At the SevenNet-0 (machine-learned potential) level, MgZn$_{3}$Se$_{2}$Te$_{2}$ (P3m1, trigonal) ((0001)-plane biaxial strain: -3.6%) (remark: without LO-TO splitting) shows a top zone-centre optical mode of 294 cm-1.

According to GGA-PBEsol, NbMo (Pm$\bar{3}$m, cubic) has a cell volume per atom of 16.3 Å³ per atom.

According to GGA-PBEsol, MnCoRuSn (Pmmm) (remark: without LO-TO splitting) has a top zone-centre optical mode of 279 cm-1.

According to r²SCAN+rVV10, Na$_{2}$AgCl$_{3}$ (Immm, orthorhombic) has a CBM effective mass of 0.39 m_0.

According to PET-OMAD-S (machine-learned potential), CaRuZn (Imma) has a ΔE$_{f}$ of -0.15 eV atom⁻¹.

According to r²SCAN, Be$_{2}$Si$_{2}$P$_{3}$Bi (C2, monoclinic) has a ΔE$_{f}$ of -0.19 eV atom⁻¹.

According to HSE06, Mg$_{3}$ZrAu$_{4}$ (Im$\bar{3}$m, cubic) has a calculated energy band gap of 0.00 eV.

At the r²SCAN level, La$_{4}$Ir$_{4}$NiPd (C2/m, monoclinic) shows a density ρ of 11.55 g cm⁻³, a mean nearest-neighbor separation of 2.713 angstrom, a lattice parameter along the a axis of 9.634 angstrom, a b-axis length of 5.645 angstrom, a unit-cell edge length c of 8.895 angstrom and a lattice parameter β (conventional cell) of 117.7 degrees.

According to MS-PBEl, Pt3SeS3Te2 (P3m1) (+2.4% biaxial strain in the (0001) plane) has a D(E) averaged from about 0.2 eV below to about 0.2 eV above E$_{F}$ of 0.386 states/eV per atom.

At the r²SCAN level, VMnGa (I4mm, tetragonal) (+1.5% strain along [001], no Poisson relaxation) (remark: without LO-TO splitting) shows a top zone-centre optical mode of 353 cm-1.

At the GGA-PBEsol level, CaNiRuSi$_{2}$ (I$\bar{4}$m2, tetragonal) shows an elastic constant C$_{33}$ of 196.0 GPa, an elastic constant C$_{44}$ of 81.53 GPa, an isotropic Poisson ratio (VRH) of 0.242, a polycrystalline P-wave velocity of 6.553 km s⁻¹, a transverse sound velocity v$_{t}$ of the polycrystalline aggregate of 3.824 km s⁻¹ and a θ$_{D}$ from the mean sound velocity of 505.1 K.

At the HSE12s level, LuNi4Al (F-43m) shows a lowest zone-center optical phonon frequency (negative if imaginary) of 106.2 cm-1.

At the r²SCAN level, ordered Hf$_{0.75}$Ti$_{0.25}$N (Pmm2, orthorhombic) shows a lattice parameter along the a axis of 3.099 angstrom, a b-axis length of 5.363 angstrom, a unit-cell edge length c of 5.359 angstrom, a density ρ of 11.92 g cm⁻³ and a mean nearest-neighbor separation of 2.222 angstrom.

At the HISS level, HfTi$_{2}$ (P$\bar{6}$2m, hexagonal) (lattice parameters set to HfZr$_{2}$ values) shows a D(E) averaged from about 0.2 eV below to about 0.2 eV above E$_{F}$ of 0.693 states/eV per atom.

At the r²SCAN level, Ta$_{2}$Zr$_{2}$CN (P3m1, trigonal) shows a cell volume per atom of 15.0 Å³ per atom.

At the PBEsol+DMFT level, TiNb$_{2}$Mn$_{3}$ (P4/mmm, tetragonal) shows a calculated energy band gap of 0.00 eV.

According to r²SCAN+SOC, Ba$_{3}$Sr$_{2}$N$_{2}$S$_{2}$ (Cm, monoclinic) has a CBM effective mass of 0.37 m_0.

According to r²SCAN+rVV10, lead monoselenide (I4/mmm, tetragonal) has an ω$_{max}$(Γ) of the simulation cell of 134.5 cm-1.

According to GGA-PBEsol, ScInAl$_{2}$N$_{4}$ (P$\bar{4}$m2, tetragonal) (under 2.5 GPa) has a cell volume per atom of 12.3 Å³ per atom.

At the GGA-PBEsol level, Pb$_{2}$Cd$_{3}$SSe$_{4}$ (Imm2, orthorhombic) shows a cell volume per atom of 26.1 Å³ per atom.

According to PET-OMat-S (machine-learned potential), CaLaAu4 (Imm2) has a bulk modulus of 67 GPa.

According to PET-OMat-S (machine-learned potential), In$_{2}$Ga$_{2}$Al$_{3}$Sb$_{7}$ (R3m, rhombohedral) has a cell volume per atom of 31.9 Å³ per atom.

According to r²SCAN, Ta$_{2}$ZnAl (Amm2, orthorhombic) ((001)-plane biaxial strain: +3%) has a lattice parameter along the a axis of 4.235 angstrom, a b-axis length of 3.069 angstrom, a unit-cell edge length c of 10.35 angstrom, a density ρ of 11.21 g cm⁻³, a mean nearest-neighbor separation of 2.627 angstrom and a shortest Ta–neighbor distance in the first coordination shell of 2.709 angstrom.

According to r²SCAN+rVV10, PdSiS$_{3}$ (C2/m, monoclinic) has a hole effective mass (harmonic mean over directions) of 1.377 m_0 and an ω$_{max}$(Γ) of the simulation cell of 569.8 cm-1.

At the r²SCAN+D3(BJ) level, Bi$_{2}$N (R$\bar{3}$m, rhombohedral) shows a D(E) averaged from about 0.2 eV below to about 0.2 eV above E$_{F}$ of 0.472 states/eV per atom, a modulus of rigidity (Hill average) of 19.34 GPa, a VRH Young's modulus of 52.83 GPa, an elastic constant C$_{11}$ of 122.3 GPa, an elastic constant C$_{12}$ of 57.82 GPa and an elastic constant C$_{13}$ of 43.18 GPa.

At the PBEsol+U level, HgMg$_{3}$STe$_{3}$ (P3m1, trigonal) shows a CBM effective mass of 0.09 m_0.

According to AM05, ZnRhF$_{6}$ (R$\bar{3}$, rhombohedral) has a magnetization M of 0.13 Bohr magnetons per atom.

According to r²SCAN, Ti$_{3}$Cu$_{3}$SiGe$_{2}$ (P$\bar{6}$2m, hexagonal) (lattice parameters set to Sc$_{3}$Cu$_{3}$SiGe$_{2}$ values) has a calculated energy band gap of 0.00 eV.

At the MACE-MPA-0 (machine-learned potential) level, Au4Cd2Sn3BiSb2 (I-42m) (remark: without LO-TO splitting) shows a top zone-centre optical mode of 130 cm-1.

At the PET-OMat-S (machine-learned potential) level, NbRuSi (P$\bar{6}$m2, hexagonal) ((10$\bar{1}$0)-plane biaxial strain: +3%) shows a ΔE vs. the undeformed cell of 23.29 meV/atom and an average in-plane normal stress (+ tensile, − compressive) of 7.948 GPa.

At the PET-OMAD-S (machine-learned potential) level, Ti3Rh (Pm-3n) shows a cell volume per atom of 15.2 Å³ per atom.

At the HSE06 level, GdSnAl$_{3}$ (I4mm, tetragonal) shows a cell volume per atom of 21.9 Å³ per atom.